First-principles data

| formula | space group | system | functional | result |
|---|---|---|---|---|
| monoclinic strontium gold silicide (SrAu3Si2) | C2/m, #12 | (100) surface, 7.3 Å film | r2SCAN+D3(BJ)-ATM+SOC | density of states within about 0.2 eV of the Fermi level 0.352 states/eV per atom |
| Ta6W | C2/m | - | BEEF-vdW | density of states within about 0.4 eV of the Fermi level 1.163 states/eV per atom |